Calculated properties

According to r2SCAN, CaZn₃Se₄ [No. 6] has a mean distance from the Ca site to its 4 nearest neighbours of 2.763 Å.